r2SCAN+rVV10 predicts that the perovskite phase of CaTiO3 ((110) film at +2% biaxial strain, space group Pna21) (remark: not checked against measurements) has an effective coordination number of Ti of 5.8, a largest displacement of Ti from its ideal site of 0.10 Å and a largest displacement of O from its ideal site of 0.46 Å.
transition-state theory on ωB97M-V//r2SCAN+rVV10 predicts that the reaction O-H* + SnCl4 → O-SnCl3* + HCl on methylated amorphous SiO2 (a model of SiOCH), with 2.8 Si-CH3 and 1.4 OH per nm² (1.45 nm² cell, gas at 10 Pa) (remark: r2SCAN+rVV10 missed its lab check on sticking probabilities; one patch of a glass that a learned potential made; the slab may have a lower form) has a log10 of the net rate per site in s⁻¹, ignoring competing reactions (150 °C) of -3.9, a log10 of the net rate per site in s⁻¹, ignoring competing reactions (250 °C) of -3.3, a log10 of the net rate per site in s⁻¹, ignoring competing reactions (350 °C) of -2.8 and a log10 of the net rate per site in s⁻¹, ignoring competing reactions (450 °C) of -2.4.
r2SCAN+rVV10 gives zinc blende ZnO with Be on 4.17% of the cation sites (stress-free, one quasi-random Zn46Be2O48 cell) a volume per cation site of 22.87 Å³.
rev-vdW-DF2 predicts that HCO adsorbed on the Ru(0001) surface precovered with 9.8 × 10^14 CO/cm² (1.02 nm² cell) has a shortest bond from adsorbate C to surface Ru of 2.15 Å, a shortest bond from adsorbate O to surface Ru of 2.07 Å, a C-H bond length within the adsorbate of 1.11 Å and a C-O bond length within the adsorbate of 1.29 Å.
rev-vdW-DF2//r2SCAN+rVV10 gives H2O2 adsorbed on hydroxylated wurtzite ZnO(10-10), with 3.0 terminal OH, 3.0 bridging OH and 3.0 H2O per nm² (coverage 0.75 per nm², intact) (remark: not checked against measurements) an adsorption energy (negative if bound) of -0.81 eV.
HSE06 (partly with r2SCAN force constants) + T-matrix and Boltzmann transport gives a Ti dopant on a Ga site in monoclinic gallium oxide (octahedral Ga site, charge +1, no free-carrier scattering, 1e20 defects/cm³) (remark: the same calculation in r2SCAN missed its lab check on dopants that give free carriers; the change in the bonds probably reaches beyond the atoms calculated) a mean phonon-defect scattering rate from the mass change alone (1.5 THz) of 0.040 ns⁻¹, a mean phonon-defect scattering rate from the mass change alone (2 THz) of 0.15 ns⁻¹, a mean phonon-defect scattering rate from the mass change alone (3 THz) of 0.73 ns⁻¹, a mean phonon-defect scattering rate from the mass change alone (4 THz) of 5.5 ns⁻¹ and a mean phonon-defect scattering rate from the mass change alone (6 THz) of 13 ns⁻¹.
DD-PBE0 predicts that V_O in a-In-Ga-Zn-O (In:Ga:Zn = 3:2:1) (174-atom sample no. 5) (remark: a learned potential made the glass; not checked against measurements) has a transition level below conduction band (+2/0, between each charge's most stable site) of 0.29 eV.
r2SCAN predicts that the 19 O atoms (those within 4 Å of the defect) at an O vacancy holding two H (charge 0; as two H on metals; the missing O was bonded to 1 In and 2 Zn; nearest metals Zn at 2.2 Å, In at 2.2 Å, Zn at 2.4 Å, In at 2.9 Å and Zn at 3.2 Å) in amorphous In-Ga-Zn oxide (In:Ga:Zn = 2:1:3) (remark: not checked against measurements; a learned potential made the glass) has a mean initial-state O 1s binding-energy shift (relative to the same atoms without the defect) of 0.04 eV.
PBE0-D3(BJ)//ωB97X-D3(BJ) predicts that the TeO2F⁺ (rearranged) + F + 2e⁻ channel in the electron ionization of gas-phase TeO2F2 (remark: not checked against measurements) has a thermochemical threshold energy at 0 K of 13.22 eV.
HSE06 ΔSCF on r2SCAN geometries gives the metal atom (of those within 4 Å) whose 1s level changes most at interstitial H (charge +1) in amorphous In-Zn-O with In:Zn = 1:3 (remark: not checked against measurements; a learned potential made the glass; without the cell's charged background, about 0.2 eV higher per unit of positive charge; some sites include a lasting rearrangement of the glass) a core-level Zn 2p binding-energy shift (relative to its element's mean in the defect-free film, mean over 15 sites where that is Zn) of 0.20 eV, a core-level Zn 2p binding-energy shift (relative to its element's mean in the defect-free film, lowest of 15 sites where that is Zn) of -0.35 eV and a core-level Zn 2p binding-energy shift (relative to its element's mean in the defect-free film, highest of 15 sites where that is Zn) of 1.02 eV.
r2SCAN+rVV10 predicts that AlN (wurtzite), Sr content 25% and Zr content 25% of cation sites (stress-free, one quasi-random Al24Sr12Zr12N48 cell) has a mean Born effective charge of Al (perpendicular to c) of 2.69 e, a mean Born effective charge of Al (along c) of 2.81 e, a mean Born effective charge of Sr (perpendicular to c) of 2.33 e, a mean Born effective charge of Sr (along c) of 2.38 e, a mean Born effective charge of Zr (perpendicular to c) of 3.83 e and a mean Born effective charge of Zr (along c) of 3.87 e.
LAK on r2SCAN geometries predicts that an O atom (neighbours Ga at 1.88 Å (which has 4 O), Zn at 1.99 Å (4 O), Zn at 2.00 Å (4 O), In at 2.48 Å (5 O); 2.78 Å from the defect) at an O vacancy (charge +1; the missing O was bonded to 2 In and 2 Zn; nearest metals Zn at 1.8 Å, In at 2.0 Å, Zn at 2.1 Å, In at 2.4 Å and Ga at 3.4 Å) in amorphous InGaZnO4 generated with a cooling rate of 270 K/ps (remark: not checked against measurements; a learned potential made the glass; it may ionize in a larger cell; this form is never the stable one in HSE06) has an isotropic ¹⁷O hyperfine coupling of -82.0 MHz, a principal ¹⁷O hyperfine value (smallest in size) of -76.0 MHz, a principal ¹⁷O hyperfine value (middle in size) of -76.0 MHz and a principal ¹⁷O hyperfine value (largest in size) of -95.0 MHz.